When Bi1 Nb1 O4 (Cmc21) is calculated with PBEsol, the formation energy per atom is -2.2 eV/atom. We ran r2SCAN on In2Ga4NP4As (P1) and found that its formation energy per atom is -0.4 eV/atom. We ran r2SCAN on Ta2AlSn3 (Fmm2) and found that its formation energy per atom is 0.1 eV/atom. When Cu1 Ni1 Sb2 Sr2 (P-6m2) is calculated with MACE-MPA-0 (machine-learned potential), the formation energy per atom is -0.7 eV/atom.